{"compound": "4H-SiC", "space_group": "No. 186", "system": "point defect Ca_Si, 4H polytype, charge -1, spin 1/2, on the quasi-cubic site of Si, about Cs symmetry, nucleus: Ca with 5 C at 2.23 to 2.95 Å, part of the defect, 2.23 Å from the atom with the most spin", "method": "DD-PBE0 on HSE06 geometries", "eQV_zz/h for ⁴³Ca [MHz]": -2.93, "Voronoi spin population of the atom [electrons]": 0.067}
{"compound": "amorphous mixed oxide of indium, gallium and zinc in the atomic proportions 1:2:1", "system": "Zn atom (bonded to 5 O at 1.94 to 2.23 Å), quenched sample no. 5, free of defects", "method": "r2SCAN", "remark": "such values missed their lab check; a learned potential made the glass", "⁶⁷Zn quadrupole coupling C_Q (eQV_zz/h) [MHz]": -13.6, "quadrupolar asymmetry parameter ηQ": 0.68}
{"compound": "CH3CH2CH3* → CH3CHCH3* + H* on Al/Cu-terminated θ-CuAl2(101)", "method": "rev-vdW-DF2", "remark": "this method missed its lab check", "intrinsic activation energy of the surface step, from the adsorbed reactant [eV]": 1.49, "saddle-point energy with respect to the gaseous reactant [eV]": 1.21}
{"compound": "reaction Zr(N(CH3)2)3(Cp)* + H* → Zr(N(CH3)2)3* + CpH* on Si-terminated ZrSi2(021) (axes c < a < b)", "method": "harmonic transition-state theory on rev-vdW-DF2", "remark": "this method missed its lab check on barriers; a much lower path may exist; only an estimate, as no saddle converged", "200 °C forward rate constant per site at unit coverages, log10(k/s⁻¹)": -4.9, "300 °C forward rate constant per site at unit coverages, log10(k/s⁻¹)": -1.4, "400 °C forward rate constant per site at unit coverages, log10(k/s⁻¹)": 1.0, "log10 of the reverse rate coefficient in s⁻¹ per surface site at 300 °C, for unit coverages of the reacting species": -4.9}
{"compound": "gallium zinc oxide (amorphous, 1 Ga per 1 Zn)", "system": "O atom (bonded to 1 Ga and 2 Zn at 1.82 to 2.00 Å), quenched sample no. 8, free of defects", "method": "HSE06 on r2SCAN geometries", "remark": "such values missed their lab check; a learned potential made the glass", "¹⁷O QCC (C_Q) [MHz]": 5.67}
{"compound": "gaseous MoCp(allyl)", "system": "name: (allyl)(cyclopentadienyl)molybdenum", "method": "G0W0@ωB97X-D3(BJ)//ωB97X-D3(BJ)", "remark": "not checked against measurements; a ground state's spin is unsure", "EB of occupied level 7 (numbered from the HOMO, degenerate levels grouped) [eV]": 9.6, "EB of occupied level 8 (numbered from the HOMO, degenerate levels grouped) [eV]": 10.3, "EB of occupied level 9 (numbered from the HOMO, degenerate levels grouped) [eV]": 12.6, "EB of occupied level 10 (numbered from the HOMO, degenerate levels grouped) [eV]": 13.3, "EB of occupied level 11 (numbered from the HOMO, degenerate levels grouped) [eV]": 13.4, "EB of occupied level 12 (numbered from the HOMO, degenerate levels grouped) [eV]": 14.0}
{"compound": "reaction NiCp2* + O* → Ni(Cp)* + cyclo[CH(O)CHCHCHCH]* on Ni(111)", "method": "RPBE//rev-vdW-DF2", "remark": "the program warned about an electronic state; the path may rise further; a lower path, on which other bonds change too, may exist; only an estimate, as no saddle converged", "reaction barrier referenced to the separately adsorbed reactants [eV]": 0.30}
{"compound": "Se-doped GaAlAs2 (P-4m2, 3.12% of As sites substituted, 6.8×10²⁰ cm⁻³)", "system": "ordered alloy, neutral dopants in a periodic supercell, undoped r2SCAN lattice parameters, without SOC", "method": "LAK on r2SCAN geometries", "remark": "the same calculation in HSE06 missed its lab check; the sampled k-points may miss some valleys", "EF − E_VBM [eV]": 2.212, "absorption-edge blueshift [eV]": 0.264, "m*e,opt [m₀]": 0.356, "unscreened plasma energy ħω_p [eV]": 1.63}
{"compound": "Co substituting for Si at the (211) twin boundary in C11b MoSi2", "system": "substituting for Si 2.5 Å from the boundary plane, one solute atom per 0.85 nm²", "method": "r2SCAN", "remark": "not checked against measurements", "ΔE_seg from a substitutional site in bulk MoSi2 (negative = attractive) [eV]": -0.46}
{"compound": "amorphous mixed oxide of indium, gallium and zinc in the atomic proportions 1:4:1", "system": "Ga atom (bonded to 4 O; 3.87 Å from the defect) at interstitial H (charge -1; as H on metal; nearest metals Ga at 1.7 Å, Ga at 1.8 Å, Ga at 2.7 Å, Ga at 2.9 Å and Zn at 3.2 Å)", "method": "r2SCAN", "remark": "not checked against measurements; a learned potential made the glass; usually not the lowest form at this charge; without the cell's charged background, about 0.2 eV higher per unit of positive charge; with the core hole its sign may differ", "Ga 1s BE shift (initial state only) vs. mean Ga BE of the defect-free film [eV]": -0.31, "ΔEB(Ga 1s, initial state) with respect to the same site in the defect-free cell [eV]": -0.18}
{"compound": "hexagonal WC", "space_group": "No. 187", "system": "point defect Re_i", "method": "optB86b-vdW on r2SCAN geometries", "remark": "not checked against measurements", "Re defect formation energy (reference: elemental bulk Re) [eV]": 11.36}
{"compound": "bare cubic TaN(100), distorted", "system": "C atom (bonded to 3 H and C) of intact adsorbed BuSH, coverage 0.65 per nm²", "method": "RPBE ΔSCF on r2SCAN+rVV10 geometries", "remark": "not checked against measurements; the thin slab distorts; the surface is metastable, as it has a lower form; the slab is probably too thin, so it may be 0.4 eV off; the hole is probably overscreened in this small cell", "core-level C 1s binding-energy shift (relative to C bonded to 3 H and C in gaseous BuSH, after adding the adsorbate-free surface's work function) [eV]": -1.55}
{"compound": "tetragonal ordered Ga0.5Al0.5Sb", "space_group": "No. 115", "system": "point defect C_Al, ordered alloy, elemental reference states for all atomic chemical potentials", "method": "r2SCAN+rVV10 with HSE06 band edges", "remark": "not checked against measurements", "energy of defect formation with the Fermi level at the gap centre [eV]": 4.50, "favoured charge state with the Fermi energy at the middle of the band gap [e]": 1}
{"compound": "indium gallium oxide (amorphous, 1 In per 1 Ga)", "system": "O atom (bonded to 2 In and 1 Ga; 2.82 Å from the defect) at interstitial H (charge -1; as a hydroxyl; nearest metals Ga at 2.4 Å, In at 2.5 Å, In at 2.6 Å, Ga at 2.6 Å and Ga at 2.8 Å)", "method": "r2SCAN", "remark": "not checked against measurements; a learned potential made the glass; it may ionize in a larger cell; metals trap two of the electrons, and in HSE06 such forms are almost never as stable as charge +1; includes a lasting rearrangement of the glass; without the cell's charged background, about 0.2 eV higher per unit of positive charge; with the core hole its sign may differ", "O 1s BE shift (initial state only) vs. mean O BE of the defect-free film [eV]": -0.36, "ΔEB(O 1s, initial state) with respect to the same site in the defect-free cell [eV]": -0.18}
{"compound": "reaction intermediate of HF attack, with H3O⁺, on the V-O bond of the V2O5 model cluster VO(OH)2-OVO(OH)2 in water", "system": "3 further explicit waters, etchant at 1 mol/L, its parts already together, a path on which the metal first binds the new group; at this point: with the bond whole and a new group other than water on the metal", "method": "ωB97M-V/SMD//B3LYP-D4", "bond order (Wiberg) of the V–O linkage to the departing fragment": 0.77, "IAO atomic charge at the V centre [e]": 1.51, "IAO atomic charge on the departing O atom [e]": -0.74, "V-F WBO (newly formed bond)": 0.68}
{"compound": "V2N", "space_group": "P-31m", "system": "interstitial Mg", "method": "PBEsol on r2SCAN geometries", "remark": "not checked against measurements; it pushes an atom of V off its site", "Mg defect formation energy (reference: elemental bulk Mg) [eV]": 6.81}